{"formula": "Tl3AsSe3", "sg": "R3m", "case": "(11-20) surface, 9.8 Å film", "xc": "DFT (r2SCAN)", "mean nearest-neighbour distance [angstrom]": 2.683, "film thickness measured between the outermost atomic centers [angstrom]": 8.943, "shortest interatomic distance d_min [angstrom]": 2.369}
{"formula": "Nb8Pt", "case": "(110)-oriented slab, ≈14 Å thick, Nb → Ta substitution at the outermost Nb sites", "xc": "DFT (PBEsol)", "work function Φ [eV]": 4.83}
{"formula": "rhombohedral Mg4Au3In", "sg": "R-3m, rhombohedral", "case": "substitutional manganese impurity at the magnesium site (Mn_Mg) (next to 5 Au, 3 In and 6 Mg), 6.25% Mn doping", "xc": "DFT (r2SCAN)", "mean density of states in a window of roughly ±0.4 eV centred on E_F [states/eV per atom]": 0.289, "electron spin polarization in an energy window around E_F [%]": -9.23, "net spin magnetic moment per cell [μB]": 3.792, "highest spin moment of any atom [μB]": 4.157}
{"formula": "rhombohedral Y6RuO12", "sg": "R-3, rhombohedral", "xc": "DFT (r2SCAN)", "mean density of states in a window of roughly ±0.4 eV centred on E_F [states/eV per atom]": 0.280, "electron spin polarization in an energy window around E_F [%]": 69.71, "highest spin moment of any atom [μB]": 1.316}
{"formula": "trigonal TiNi3Zn2", "sg": "P-3m1, trigonal", "case": "(10-10) face, film 3.5 angstroms in thickness", "xc": "BEEF-vdW", "remark": "doubtful: it includes the strain energy of another functional's geometry", "surface energy σ [J/m²]": 1.76}
{"formula": "Ni6AlTe2", "sg": "Cm", "case": "neutral Al interstitial, 36-atom cell", "xc": "DFT (r2SCAN)", "maximum host-atom displacement [angstrom]": 2.351}
{"formula": "rhombohedral Mn2Pd4SnSb", "sg": "R-3m, rhombohedral", "case": "substitutional lead impurity at the antimony site (Pb_Sb), 1 in every 4 substituted", "xc": "DFT (r2SCAN)", "substitution energy E_sub [eV]": 0.49}
{"formula": "Sr2NiCu3Si2", "sg": "P3m1", "case": "(11-20) surface, 10.2 Å film", "xc": "SCAN+rVV10", "remark": "doubtful: it includes the strain energy of another functional's geometry", "surface energy σ [J/m²]": 1.24}
{"formula": "monoclinic K2Li2HfSe4", "sg": "C2/m, monoclinic", "case": "(010) face, film 6.0 angstroms in thickness", "xc": "N12-SX", "E_vac − E_CBM [eV]": 2.02}
{"formula": "rhombohedral SiSb2Te4", "sg": "R-3m, rhombohedral", "case": "2D sheet, 1 ML", "xc": "DFT (LDA)", "IP [eV]": 4.93}
{"formula": "tetragonal Cd2SeTe", "sg": "I-42d, tetragonal", "case": "substitutional bismuth impurity at the tellurium site (Bi_Te), 1 in every 8 substituted", "xc": "DFT (PBEsol)", "remark": "doubtful", "net spin magnetic moment per cell [μB]": 0.335, "highest spin moment of any atom [μB]": 0.089}
{"formula": "polar orthorhombic hafnium oxide", "sg": "Pca21, orthorhombic", "case": "substitutional tin impurity at the hafnium site (Sn_Hf), 1 in every 8 substituted", "xc": "vdW-DF-C09", "remark": "doubtful: it includes the strain energy of another functional's geometry", "substitution energy E_sub [eV]": 6.58}
{"formula": "monoclinic Sc3HfAl8", "sg": "Cm, monoclinic", "case": "neutral aluminum monovacancy (V_Al) (site 2 of 4), 36-atom simulation cell, with respect to the elemental phases", "xc": "DFT (PBEsol)", "defect formation energy [eV]": 2.11}
{"formula": "monoclinic ScIn2AlGaN5", "sg": "Cm, monoclinic", "xc": "DFT (PBEsol)", "remark": "doubtful", "hole conductivity effective mass (directional harmonic mean) [m_e]": 0.602}
{"formula": "tetragonal TiRuAl5", "sg": "P4/mmm, tetragonal", "case": "neutral ruthenium on the aluminum site (Ru_Al) (11-fold site), cell size N_atoms = 28", "xc": "DFT (PBEsol)", "mean density of states in a window of roughly ±0.4 eV centred on E_F [states/eV per atom]": 0.479}
{"formula": "orthorhombic LaPt", "sg": "Cmcm, orthorhombic", "case": "(100) face, film 3.9 angstroms in thickness", "xc": "GAM", "remark": "doubtful: it includes the strain energy of another functional's geometry", "surface energy σ [J/m²]": 0.79}